Computed values

NiSi (Pnma), interstitial P atom (P_i), non-ground-state site, P occupying an Ni site and displacing that Ni, CN 3 Ni / 4 Si, host Ni off lattice sites, d = 0.54 Å to nearest ideal Ni site / DFT-r2SCAN / P LVM energy (lowest of 3 modes, fixed host) 30 meV / ħω_2 of P in the frozen host (ω1 ≤ ω2 ≤ ω3) 46 meV / highest vibrational mode energy ħω of P (host atoms fixed) 52 meV
Ti (P6_3/mmc), free-standing [10-10] NW (diameter 1.02 nm), 24 atoms per unit cell / RPBE on rescaled r2SCAN geometries (remark: not checked against measurements) / per-atom excess energy E_exc vs. bulk (0 K) 0.816 eV per atom / (E − E_bulk)/A at 0 K (A the nominal surface area) 1.89 J/m^2
a-InGaZnO4 at a low density of 4.75 g/cm³, O atom (bonded to 2 In and 1 Ga; to 2 In, 1 Ga and 1 Zn without the defect; 3.18 Å from the defect) at an O vacancy holding two H (charge 0; as two H on metals; the missing O was bonded to 1 In and 3 Zn; nearest metals Zn at 1.8 Å, In at 1.9 Å, Zn at 2.0 Å, Zn at 3.2 Å and Zn at 3.2 Å) / LAK on r2SCAN geometries (remark: such values missed their lab check; a learned potential made the glass; includes a lasting rearrangement of the glass) / ¹⁷O quadrupolar coupling constant C_Q 4.56 MHz
2H-WSe2 (P63/mmc), vacancy of W, net spin 3 μB at charge -1 and 2 μB at charge -2 / DFT-r2SCAN (remark: the spin is unsure; a lower electronic state was found; an unsure charge correction; such values missed their lab check) / reorganization energy in charge state -1, from the optimized geometry of charge state -2 0.10 eV / Huang–Rhys factor in charge state -1, starting from the geometry of charge state -2 9.8 / 1D effective phonon energy ħΩ, charge -1, -1/-2 CCD 10 meV / reorganization energy in charge state -2, from the optimized geometry of charge state -1 0.12 eV / Huang–Rhys factor in charge state -2, starting from the geometry of charge state -1 12 / 1D effective phonon energy ħΩ, charge -2, -1/-2 CCD 10 meV
Sr-substituted Pbca Hf0.5Zr0.5O2 (antipolar orthorhombic), Sr/(all cations) = 3.12%, compensating O vacancy site fraction = 1.56%, +2% biaxial strain relative to the polar phase's (001) plane, lowest-energy orientation for this phase, one Zr16Hf15SrO63 SQS cell / HSE06 on r2SCAN+rVV10 geometries (remark: not checked against measurements) / calculated band gap Eg (counting any defect levels) 5.54 eV
clean m-HfO2(-111), I atom (bonded to Hf, and to 2 Hf of the surface) of intact adsorbed HfI4, adsorbed at an areal density of 0.76/nm² / r2SCAN ΔSCF on r2SCAN+rVV10 geometries (remark: its lab check passed, but had no case like this) / I 3d5/2 binding energy (referenced to the vacuum level of the adsorbate-free surface, calibrated to one measured line) 624.66 eV
reaction Al(N(CH3)2)(hfac)* → Al(N(CH3)2)* + hfac* on Al/Cu-terminated η2-CuAl(001) (axes b < c < a), hfac: hexafluoroacetylacetonate / RPBE//rev-vdW-DF2 (remark: the barrier may be too low, as DFT didn't follow the whole path) / barrier height from the adsorbed reactant to the transition state 1.44 eV
Ir (Fm-3m), step along [1-12] on the (110) surface, unreconstructed, one layer high, from the vicinal (11 9 -1) surface with terraces 11.1 Å wide / r2SCAN+rVV10 on rescaled PBEsol geometries (remark: this method missed its lab check; not converged with the slab's thickness or the k-mesh) / ledge formation energy per edge repeat unit 244 meV / formation energy per unit length of step edge 51.7 meV/Å